Calculated properties

| formula | method | result |
|---|---|---|
| P63/mmc C(0001) on I41/amd Mo2N(001) | r2SCAN+rVV10 | W_sep 0.64 J m⁻²; minimum distance across the interface d_min 2.70 Å; contact potential V_c 0.50 eV |
| P63/mmc TiSe(10-10) on P21/c HfO2(11-1) | r2SCAN+rVV10 | minimum distance across the interface d_min 2.07 Å; interface dipole 0.84 eV |
| Ti3Ir contact to Cd2SeTe (001) | r2SCAN | specific interface energy γ_i 0.28 J m⁻² |
| P6_3/mmc NiAs (10-10)/I4/mmm TiAl3 (112) stack | r2SCAN+rVV10 | W_sep 2.18 J m⁻²; minimum distance across the interface d_min 2.42 Å; contact potential V_c 0.85 eV |